Computed values

Compound; Space group; Method; Result
Ba2GaSn6; Fm-3m, no. 225; r2SCAN; "nearest neighbours (Ga–Sn) 2.99 Å; nearest neighbours (Ba–Sn) 3.70 Å"
C14H16BrNO4; P21, no. 4; r2SCAN+rVV10; "nearest neighbours (H–N) 1.03 Å; nearest neighbours (C–H) 1.08 Å; nearest neighbours (C–O) 1.23 Å; nearest neighbours (C–C) 1.38 Å; nearest neighbours (C–Br) 1.90 Å"
Zr5Si3N; P63/mcm, no. 193; r2SCAN; "nearest neighbours (Zr–N) 2.32 Å; nearest neighbours (Zr–Si) 2.79 Å"
Au6GaSn; R-3, no. 148; r2SCAN; "nearest neighbours (Au–Ga) 2.60 Å; nearest neighbours (Au–Sn) 2.86 Å"
NaSr2PuO6; P21/c, no. 14; r2SCAN+U; "nearest neighbours (Pu–O) 1.99 Å; nearest neighbours (Na–O) 2.34 Å; nearest neighbours (Sr–O) 2.49 Å"
C14H26Cl4Hg2N2O4P2S2; P-1, no. 2; r2SCAN+rVV10; "nearest neighbours (H–Cl) 2.23 Å; nearest neighbours (Hg–S) 2.47 Å; nearest neighbours (Hg–Cl) 2.51 Å"
YCo2Al5; Immm, no. 71; r2SCAN; "nearest neighbours (Co–Al) 2.26 Å; nearest neighbours (Y–Co) 3.13 Å"
Sr2CaPt4Ga3; P-4m2, no. 115; r2SCAN; "nearest neighbours (Pt–Ga) 2.53 Å; nearest neighbours (Ca–Pt) 2.78 Å; nearest neighbours (Sr–Pt) 3.34 Å"
Er2Mn3Si5; P4/mnc, no. 128; r2SCAN; "nearest neighbours (Mn–Si) 2.37 Å; nearest neighbours (Er–Si) 2.76 Å"
FrAtBr2; R-3m, no. 166; r2SCAN+rVV10; "nearest neighbours (At–Br) 2.78 Å; nearest neighbours (Fr–Br) 3.77 Å"
MnN; P-1, no. 2; r2SCAN; nearest neighbours (Mn–N) 1.93 Å
Na2MgHfO4; P2/m, no. 10; r2SCAN; "nearest neighbours (Hf–O) 2.07 Å; nearest neighbours (Mg–O) 2.14 Å; nearest neighbours (Na–O) 2.36 Å"
HfPt2; Cmcm, no. 63; r2SCAN; "nearest neighbours (Hf–Pt) 2.71 Å; nearest neighbours (Pt–Pt) 2.73 Å"
CuIrS2; P1, no. 1; r2SCAN; "nearest neighbours (Cu–S) 2.17 Å; nearest neighbours (Ir–S) 2.36 Å"
Ti3Nb2Sn; Cmmm, no. 65; r2SCAN; "nearest neighbours (Ti–Nb) 2.75 Å; nearest neighbours (Ti–Sn) 2.88 Å"
C9H5FN2O3; P21/c, no. 14; r2SCAN+rVV10; "nearest neighbours (C–H) 1.08 Å; nearest neighbours (O–N) 1.23 Å; nearest neighbours (C–N) 1.31 Å; nearest neighbours (C–O) 1.32 Å; nearest neighbours (C–F) 1.35 Å; nearest neighbours (C–C) 1.36 Å"
LaGdSi2I2; P3m1, no. 156; r2SCAN+rVV10; "nearest neighbours (Si–Si) 2.41 Å; nearest neighbours (Gd–Si) 3.02 Å; nearest neighbours (La–Si) 3.12 Å; nearest neighbours (Gd–I) 3.16 Å; nearest neighbours (La–I) 3.26 Å"
Y3Rh2Ga; P4/mmm; r2SCAN; "nearest neighbours (Y–Rh) 2.96 Å; nearest neighbours (Y–Ga) 3.08 Å"
C10H20O7; P-1, no. 2; r2SCAN+rVV10; "nearest neighbours (H–O) 0.97 Å; nearest neighbours (C–H) 1.09 Å; nearest neighbours (C–O) 1.43 Å"
Ba5Pb3Cl; C2/m, no. 12; r2SCAN; "nearest neighbours (Ba–Cl) 3.18 Å; nearest neighbours (Pb–Pb) 3.28 Å; nearest neighbours (Ba–Pb) 3.54 Å"
Na3Tm2ScSe6; C2/m, no. 12; r2SCAN; "nearest neighbours (Sc–Se) 2.74 Å; nearest neighbours (Tm–Se) 2.82 Å; nearest neighbours (Na–Se) 2.98 Å"
Cu2GaS3; Cc, no. 9; r2SCAN; "nearest neighbours (Cu–S) 2.25 Å; nearest neighbours (Ga–S) 2.27 Å"
BaAlF6; R-3m, no. 166; r2SCAN; "nearest neighbours (Al–F) 1.80 Å; nearest neighbours (Ba–F) 2.75 Å"
La2CoIr3Ge4; P-4m2, no. 115; r2SCAN; "nearest neighbours (Co–Ge) 2.47 Å; nearest neighbours (Ir–Ge) 2.47 Å; nearest neighbours (La–Co) 3.28 Å"